According to DFT (PBEsol), Ag4In4TeSe7 [P1] has an alloy formation enthalpy from the P21 parent compounds AgInTe2 and AgInSe2 of 0.679 meV/atom.